Calculated properties

the third transition state in the aqueous cleavage of the Si-N bond of Si(OH)3-N(SiH3)2 (a cluster model of silicon nitride) by F⁻, 3 further explicit waters, etchant at 1 mol/L, associative path; at this point: Si-N breaks and H transfer
functional: ωB97M-V/SMD//B3LYP-D4
Wiberg index of the scissile Si–N bond to the leaving group: 0.23
intrinsic atomic orbital partial charge on the central silicon atom: 1.92 e
leaving-nitrogen IAO charge: -1.13 e

hydrogen-passivated germanium (110) surface, reaction SiHCl3(g) + H* → SiHCl2* + HCl(g) (exchange with a surface group; the two bonds swap partners) at a surface Ge atom, lateral cell area of 1.36 nm²
functional: ωB97M-V//r²SCAN+rVV10
remark: not checked against measurements
activation energy with respect to the adsorbed reactant: 2.55 eV
transition state energy with respect to the isolated reactants: 2.23 eV
reverse barrier from the adsorbed products: 1.84 eV
overall barrier height, largest energy difference between any state and a later, higher one, counting desorption: 2.55 eV

wurtzite GaN alloyed with Ca and Hf at 8.33% and 8.33% of the cation sites, respectively, (0001) epitaxial film, +2% biaxial strain, alloy modeled by one Ga40Ca4Hf4N48 SQS
functional: r2SCAN meta-GGA
remark: not checked against measurements
low-frequency dielectric constant for E ⊥ c, clamped cell: 11.05
static dielectric constant along c at fixed strain: 12.86

isolated neutral Al–Cl diatomic system, pair energy minus the sum of the isolated-atom energies, lowest state found
functional: scalar-relativistic r²SCAN
remark: not checked against measurements
pair potential V(r) at r = 0.125 Å: 11137.9 eV
pair potential V(r) at r = 0.15 Å: 8158.3 eV
pair potential V(r) at r = 0.2 Å: 4737.9 eV
pair potential V(r) at r = 0.25 Å: 2978.1 eV
pair potential V(r) at r = 0.3 Å: 2006.5 eV
pair potential V(r) at r = 0.35 Å: 1438.2 eV

amorphous HfO2 surface with an OH density of 6.7 nm⁻², reaction [C6H6N]* + MoO2Cl2 → Cl* + [C6H6N]MoO2Cl at a full inhibitor layer of aniline (bound by aniline + OH* → C6H6N* + H2O; 4.2 per nm²), slab cell with a surface area of 1.19 nm²
functional: rev-vdW-DF2//r²SCAN+rVV10
remark: not checked against measurements; in the adsorbed product the ligand only bridges to the surface; one patch of a glass that a learned potential made
adsorbed-product state energy with respect to the isolated reactants: 0.28 eV

H loss from SiH3Cl* to give SiH2Cl* and H* on the Si-terminated (210) facet of HfSi (axis convention b < c < a)
functional: r²SCAN+rVV10//rev-vdW-DF2
remark: the same calculation in rev-vdW-DF2 missed its lab check; it probably has a faster way to split
reaction barrier measured from the adsorbed reactant: 0.31 eV
transition-state energy referenced to the vapour-phase reactant: -1.35 eV

C3≡Si• dangling bond near the Al2O3/4H-SiC(0001) interface, 0.8 Å into the 4H-SiC from interface 1, the Si face, (0001), of 4H-SiC against Al2O3, total charge +1, reaction: Si-H + H in a bond of the channel → bare Si + H2
functional: HISS
remark: one path at one site in one model; an end point may not be fully relaxed; more than one step, with one saddle converged; the same calculation in HSE06 missed its lab check
energy of the transition state relative to the neutral dangling bond alone, H2 in the gas and a hole at the valence edge of 4H-SiC: -1.57 eV

reaction MoCl* + H* → Mo* + HCl* on Mo/Si-terminated tetragonal MoSi2(110)
functional: RPBE//rev-vdW-DF2
remark: this method puts whole depositions too far uphill
ΔEr (each adsorbed species calculated separately): 1.99 eV

clean TiN(100) vs. a-SiO2 with 4.1 OH/nm², initial uptake of tricarbonyl(trimethylenemethane)ruthenium after the inhibitor butanethiol (100 Pa; a layer with a one-molecule gap in each cell wherever it stays), precursor supplied at 10 Pa
functional: transition-state theory on rev-vdW-DF2//r²SCAN+rVV10 (no better than guessing on published processes)
remark: this method missed its lab check on sticking probabilities; first steps on ideal surfaces, not a film's selectivity; one patch of a glass that a learned potential made; the reference surface relaxed to a lower form; the slab has a lower form; this approach missed its lab check on selectivity; uptake on TiN(100) is rough
log10 of the uptake rate ratio, TiN(100) versus SiO2, 150 °C: -27.6

gaseous MoCp2(OMe), name: bis(cyclopentadienyl)(methoxo)molybdenum
functional: ωB97M-V//ωB97X-D3(BJ)
weight of Mo-centered 4d orbitals in the vertical-ionization hole orbital: 79 %
weight of C-centered 2p orbitals in the vertical-ionization hole orbital: 14 %
hole-orbital RMS radius (vertical ionisation): 1.5 Å

the reaction CH3CCH* → CH2CCH* + H* on Ru/Si-terminated CsCl-type RuSi(110)
functional: RPBE//rev-vdW-DF2
remark: not checked against measurements
ΔEr (each adsorbed species calculated separately): 0.66 eV

Ti2N [P42/mnm, No. 136], Co diffusing by the vacancy mechanism, occupying the Ti lattice site, associated with a missing Ti atom
functional: RPBE on r²SCAN geometries
magnetic moment of Co at the transition state: 0.0 μB

adsorbed Ru atom on hcp-Ru(10-11), in a larger cell of 144 sites, ideal cut, lowest-energy termination
functional: DFT (PBEsol)
remark: the same calculation in r2SCAN missed its lab check
migration barrier along [010]: 1.10 eV
migration barrier across [010]: 1.11 eV

bare TiN(100) surface, reaction HfCl4 → HfCl3* + Cl* (dissociative adsorption), lateral cell area of 1.16 nm²
functional: r²SCAN+rVV10
remark: this method missed its lab check on barriers; its electronic state is in doubt
activation energy with respect to the adsorbed reactant: 1.63 eV
transition state energy with respect to the isolated reactants: -2.05 eV
energy barrier of the reverse step: 0.09 eV

Cu2O(100) slab with 5.6 bridge-bonded OH per nm² (native Cu oxide model), reaction Hf(NMe2)4 → Hf(NMe2)3* + NMe2* (Hf(NMe2)4 = tetrakis(dimethylamido)hafnium) at a full inhibitor layer of acetylacetone (enol) (bound by Hacac + OH* → C5H7O2* + H2O; 2.8 per nm²), slab cell with a surface area of 1.43 nm²
functional: HSE06-D3(BJ)//r²SCAN+rVV10
remark: not checked against measurements; a higher saddle may lie on the way; an unconfirmed saddle
TS energy relative to separated reactants: 2.94 eV
energy barrier with respect to the adsorbed state: 3.59 eV

atomic H adsorbed on Sc/Si-terminated ScSi(010) (axes c < a < b)
functional: RPBE//rev-vdW-DF2
remark: the same calculation in rev-vdW-DF2 missed its lab check
formation energy w.r.t. H2 gas: -0.30 eV